DFT results

According to DD-r2SCANH, a neutral native Cr interstitial in monoclinic CrTl2AgCl6 in C2/m, monoclinic (supercell size: 30 atoms) has a calculated energy gap between occupied and unoccupied states of 0.932 eV, a M_tot per cell of 15 μ_B and a highest spin moment of any atom of 3.557 μ_B.
At the SOGGA11 level, rhombohedral In6NP4As in R3, rhombohedral shows a calculated energy gap between occupied and unoccupied states of 0.000 eV.
At the SG4 level, tetragonal SnZnCu2Se4 in I-42m, tetragonal shows a calculated energy gap between occupied and unoccupied states of 0.000 eV.
According to DFT-PBEsol, substitutional Ge on the Ga site (site 3 of 5) in monoclinic Al2Ga5P3Sb4 in Cm, monoclinic (1/15 substitution) has a calculated energy gap between occupied and unoccupied states of 0.000 eV.
According to PBEsol+D3(BJ), neutral H in an interstitial position in triclinic SnCdSe2 in P-1, triclinic (supercell size: 24 atoms) has a calculated energy gap between occupied and unoccupied states of 0.000 eV.
According to revM06, substitutional K on the Ca site in monoclinic Al2CaO4 in P21/m, monoclinic (1/4 substitution) has a calculated energy gap between occupied and unoccupied states of 0.000 eV.
At the PBEsol+D3(BJ) level, a neutral vacant Te site (site 1 of 3) in trigonal Zn4Mg4S5Te3 in P3m1, trigonal (supercell size: 64 atoms) shows a calculated energy gap between occupied and unoccupied states of 0.051 eV.
According to DFT-PBEsol, substitutional Hf on the Pd site in L12 SnPd3 (1/24 substitution) has a calculated energy gap between occupied and unoccupied states of 0.000 eV.
At the DFT-PBEsol level, Ti substituting for Nb (site 3 of 4) in Ta3Nb5P8 in Amm2 (1 in 10) shows a calculated energy gap between occupied and unoccupied states of 0.000 eV.
According to HSE12s, monoclinic Cr2Mo4S4AsSe7 in Pm, monoclinic (near pair) has a calculated energy gap between occupied and unoccupied states of 0.000 eV and a highest spin moment of any atom of 2.894 μ_B.
At the MS-PBEl level, a neutral native Ga interstitial in trigonal Al2GaPSb2 in P3m1, trigonal (supercell size: 54 atoms) shows a calculated energy gap between occupied and unoccupied states of 0.000 eV.
At the r2SCAN+D4 level, a neutral vacant As site (site 3 of 4) in monoclinic Al3As2Sb in Pm, monoclinic (supercell size: 48 atoms) shows a calculated energy gap between occupied and unoccupied states of 0.199 eV.
At the DFT-r2SCAN level, substitutional H on the O site (next to 1 Fe and 1 Hf) in orthorhombic HfFe2PbO6 in Amm2, orthorhombic (5.56% H-doped) (remark: not the ground state) shows a calculated energy gap between occupied and unoccupied states of 0.145 eV.
According to DFT-PBEsol, BaSrMg2Bi4 in I4mm has a calculated energy gap between occupied and unoccupied states of 0.000 eV.
According to r2SCAN+rVV10, a neutral vacant Mo site (site 1 of 4) in trigonal Mo4S2SeTe5 in P3m1, trigonal (supercell size: 36 atoms) has a calculated energy gap between occupied and unoccupied states of 0.000 eV.
According to B3LYP, a neutral Zn antisite on the Cu site in kapellasite (H6Cu3ZnO6Cl2) (supercell size: 36 atoms) has a calculated energy gap between occupied and unoccupied states of 3.475 eV, a M_tot per cell of 5 μ_B and a highest spin moment of any atom of 0.744 μ_B.
At the DFT-HSE06 level, substitutional Br on the Fe site (site 1 of 2) in beta-FeSi2 (12.5% Br-doped) (remark: doubtful: the cell isn't fully relaxed) shows a calculated energy gap between occupied and unoccupied states of 0.000 eV.
According to DFT-r2SCAN, In substituting for Sn in SnGe9Si2 in P-4m2 (1 in 4) has a calculated energy gap between occupied and unoccupied states of 0.000 eV.
According to vdW-DF, Au substituting for Cd in CdSe in Fm-3m (1 in 16) has a calculated energy gap between occupied and unoccupied states of 0.000 eV.
According to DFT (LDA), Mg6Cd15Sb2Te19 in Cm (close pair) has a calculated energy gap between occupied and unoccupied states of 0.492 eV.
According to DFT-r2SCAN, substitutional Ir on the Zn site in stannite ZnCu2GeS4 in I-42m, tetragonal (1/4 substitution) has a calculated energy gap between occupied and unoccupied states of 0.000 eV.
According to AM05, a neutral Si antisite on the Sn site in rhombohedral SnGeSi12 in R3m, rhombohedral (supercell size: 56 atoms) has a calculated energy gap between occupied and unoccupied states of 0.121 eV.
According to DFT-HSE06, substitutional Pt on the vanadium site in high-pressure delta-V2O5 (8.33% Pt-doped) has a calculated energy gap between occupied and unoccupied states of 1.443 eV, a M_tot per cell of 1 μ_B and a highest spin moment of any atom of 0.553 μ_B.
At the DFT-HSE06 level, substitutional In on the Tl site in cubic TlAgCs2F6 in Fm-3m, cubic (1/4 substitution) shows a calculated energy gap between occupied and unoccupied states of 2.411 eV.